Calculated properties

CaCS3 (R-3c)
functional: HSE
net magnetic moment μ: 0.00 Bohr magnetons per atom